First-principles data

r²SCAN gives CNi₂Ta₄ (Fd3̄m, #227) an average volume of tantalum atoms by Bader partitioning of 14.7 Å3, an average volume of nickel atoms by Bader partitioning of 14.1 Å3 and an average volume of carbon atoms by Bader partitioning of 11.0 Å3.

r²SCAN predicts that lithium trihydrogen selenite (Li(H₂SeO₃)(HSeO₃)) (Pc, #7) has an average volume of lithium atoms by Bader partitioning of 3.1 Å3, an average volume of hydrogen atoms by Bader partitioning of 1.4 Å3, an average volume of selenium atoms by Bader partitioning of 14.6 Å3 and an average volume of oxygen atoms by Bader partitioning of 15.5 Å3.

r²SCAN predicts that Al₃NiZr (Pnma, #62) has an average volume of zirconium atoms by Bader partitioning of 16.9 Å3, an average volume of nickel atoms by Bader partitioning of 27.7 Å3 and an average volume of aluminum atoms by Bader partitioning of 11.5 Å3.

r²SCAN predicts that AlBaGe₂Mg (I4̄m2, #119) has an average volume of barium atoms by Bader partitioning of 27.2 Å3, an average volume of magnesium atoms by Bader partitioning of 6.7 Å3, an average volume of aluminum atoms by Bader partitioning of 14.8 Å3 and an average volume of germanium atoms by Bader partitioning of 35.6 Å3.

r²SCAN predicts that CFeSc₂Sn (P4/mmm, #123) has an average volume of scandium atoms by Bader partitioning of 10.9 Å3, an average volume of iron atoms by Bader partitioning of 14.7 Å3, an average volume of tin atoms by Bader partitioning of 31.8 Å3 and an average volume of carbon atoms by Bader partitioning of 14.4 Å3.

r²SCAN+rVV10 gives Cl₄InK₃ (Cmmm, #65) an average volume of potassium atoms by Bader partitioning of 21.3 Å3, an average volume of indium atoms by Bader partitioning of 31.4 Å3 and an average volume of chlorine atoms by Bader partitioning of 37.6 Å3.

r²SCAN+rVV10 predicts that Se₄VY (P1̄, #2) has an average volume of yttrium atoms by Bader partitioning of 15.4 Å3, an average volume of vanadium atoms by Bader partitioning of 10.5 Å3 and an average volume of selenium atoms by Bader partitioning of 34.8 Å3.

r²SCAN predicts that SrOs2P2 (I4/mmm) has an average volume of strontium atoms by Bader partitioning of 18.5 Å3, an average volume of osmium atoms by Bader partitioning of 18.9 Å3 and an average volume of phosphorus atoms by Bader partitioning of 18.6 Å3.

r²SCAN predicts that IrZn3 (P63/mmc) has an average volume of iridium atoms by Bader partitioning of 19.7 Å3 and an average volume of zinc atoms by Bader partitioning of 11.6 Å3.

r²SCAN predicts that F₆GaInRb₂ (R3̄, #148) has an average volume of rubidium atoms by Bader partitioning of 26.2 Å3, an average volume of indium atoms by Bader partitioning of 25.3 Å3, an average volume of gallium atoms by Bader partitioning of 6.5 Å3 and an average volume of fluorine atoms by Bader partitioning of 15.6 Å3.

r²SCAN gives Cu₂Ga₅Mg₅ (C2/m, #12) an average volume of magnesium atoms by Bader partitioning of 6.7 Å3, an average volume of copper atoms by Bader partitioning of 20.2 Å3 and an average volume of gallium atoms by Bader partitioning of 27.4 Å3.

r²SCAN gives Ta2RuSi2 (P4/mbm) an average volume of tantalum atoms by Bader partitioning of 14.5 Å3, an average volume of ruthenium atoms by Bader partitioning of 18.9 Å3 and an average volume of silicon atoms by Bader partitioning of 13.4 Å3.

r²SCAN gives AlGe₃W₂ (P4mm, #99) an average volume of tungsten atoms by Bader partitioning of 18.5 Å3, an average volume of aluminum atoms by Bader partitioning of 6.4 Å3 and an average volume of germanium atoms by Bader partitioning of 15.5 Å3.

r²SCAN gives La₃Ni₈Sr (R3m, #160) an average volume of strontium atoms by Bader partitioning of 15.7 Å3, an average volume of lanthanum atoms by Bader partitioning of 19.7 Å3 and an average volume of nickel atoms by Bader partitioning of 15.1 Å3.

r²SCAN+rVV10 gives O₈S₂Te (C2/m, #12) an average volume of tellurium atoms by Bader partitioning of 15.2 Å3, an average volume of sulfur atoms by Bader partitioning of 3.6 Å3 and an average volume of oxygen atoms by Bader partitioning of 15.2 Å3.

r²SCAN predicts that Nb₃O (R3̄c, #167) has an average volume of niobium atoms by Bader partitioning of 17.0 Å3 and an average volume of oxygen atoms by Bader partitioning of 8.6 Å3.

r²SCAN+rVV10 gives C7H12ClCuN5O6 (P-1) an average volume of copper atoms by Bader partitioning of 10.2 Å3, an average volume of carbon atoms by Bader partitioning of 6.9 Å3, an average volume of oxygen atoms by Bader partitioning of 16.2 Å3, an average volume of nitrogen atoms by Bader partitioning of 13.0 Å3, an average volume of hydrogen atoms by Bader partitioning of 3.9 Å3 and an average volume of chlorine atoms by Bader partitioning of 29.6 Å3.

r²SCAN predicts that Al₃NiY₂ (P6₃/mmc, #194) has an average volume of yttrium atoms by Bader partitioning of 16.4 Å3, an average volume of nickel atoms by Bader partitioning of 22.1 Å3 and an average volume of aluminum atoms by Bader partitioning of 19.2 Å3.

r²SCAN+rVV10 gives C₁₃H₁₀ClNO₂ (P1, #1) an average volume of carbon atoms by Bader partitioning of 9.0 Å3, an average volume of hydrogen atoms by Bader partitioning of 6.1 Å3, an average volume of oxygen atoms by Bader partitioning of 18.0 Å3, an average volume of nitrogen atoms by Bader partitioning of 11.4 Å3 and an average volume of chlorine atoms by Bader partitioning of 29.8 Å3.

r²SCAN gives Rb3Dy2TmO6 (C2/m) an average volume of rubidium atoms by Bader partitioning of 22.6 Å3, an average volume of dysprosium atoms by Bader partitioning of 13.9 Å3, an average volume of thulium atoms by Bader partitioning of 12.7 Å3 and an average volume of oxygen atoms by Bader partitioning of 15.6 Å3.

r²SCAN gives Cs2RbHg2F7 (I4/mmm) an average volume of cesium atoms by Bader partitioning of 35.6 Å3, an average volume of rubidium atoms by Bader partitioning of 26.7 Å3, an average volume of mercury atoms by Bader partitioning of 17.4 Å3 and an average volume of fluorine atoms by Bader partitioning of 16.1 Å3.

r²SCAN gives cubic antiperovskite Ca₃OSi an average volume of calcium atoms by Bader partitioning of 14.1 Å3, an average volume of silicon atoms by Bader partitioning of 46.4 Å3 and an average volume of oxygen atoms by Bader partitioning of 15.0 Å3.

r²SCAN gives Mg₂Pd₈Ta (C2/m, #12) an average volume of magnesium atoms by Bader partitioning of 5.5 Å3, an average volume of tantalum atoms by Bader partitioning of 12.9 Å3 and an average volume of palladium atoms by Bader partitioning of 18.1 Å3.

r²SCAN+U gives KNpVCl6 (P-31c) an average volume of potassium atoms by Bader partitioning of 22.4 Å3, an average volume of neptunium atoms by Bader partitioning of 21.4 Å3, an average volume of vanadium atoms by Bader partitioning of 11.6 Å3 and an average volume of chlorine atoms by Bader partitioning of 34.4 Å3.